First-principles data

- TiTa3N4 (110) surface [Pm-3m, cubic]: r2SCAN (remark: perhaps lowered by a distortion) surface energy σ 1.83 J m⁻²
- CaPtAl6 [P4/mmm], (102) surface: r2SCAN surface energy σ 1.11 J m⁻²
- V2ReC [P63/mmc], (0001) surface: r2SCAN surface energy σ 2.95 J m⁻²
- ilmenite-type LiNbO3 (0001) surface [R-3, rhombohedral]: r2SCAN+rVV10 surface energy σ 0.48 J m⁻²
- Ag2HgO2 [P43212], (211) surface: r2SCAN surface energy σ 0.68 J m⁻²
- Hg2GeSiAs4 (211) surface [I-4, tetragonal]: PBEsol surface energy σ 0.53 J m⁻²
- AgInSiTe4 [I-4], (110) surface: r2SCAN+rVV10 surface energy σ 0.46 J m⁻²
- Ti2SiN [P63/mmc], (10-10) surface: r2SCAN surface energy σ 1.63 J m⁻²
- PrPd4Sb2 (210) surface [P42/mnm, tetragonal]: r2SCAN surface energy σ 1.07 J m⁻²
- ZrTaO4 (11-1) surface [P21/c, monoclinic]: r2SCAN surface energy σ 0.89 J m⁻²
- Zn3MnS4 [P3m1], (11-21) surface: r2SCAN+U (remark: may be polar) surface energy σ 0.72 J m⁻²
- CaNi2Al (0001) surface [P63/mmc, hexagonal], no spin: r2SCAN surface energy σ 1.07 J m⁻²